We ran HSE on a neutral gallium monovacancy in BaGaPt [P2_13, cubic] (supercell size: 24 atoms, reference: pure elements) (remark: doubtful: it includes the strain energy of another functional's geometry) and found that its energy of formation is 1.93 eV. We ran HSE06+D3(BJ) on a sheet of Mo5S7SeTe2 [Cm, monoclinic] (1 layer thick) and found that its calculated energy gap is 1.93 eV. When a neutral calcium monovacancy in B2CaRh2 [Fddd, orthorhombic] (supercell size: 30 atoms, reference: pure elements) is calculated with GGA-PBEsol, the energy of formation is 3.60 eV. We ran GGA-PBEsol on the (110) surface of CuMg2Ni [Fm-3m, cubic] (d_slab = 6.5 Å) and found that its surface energy per unit area is 1.24 J m⁻².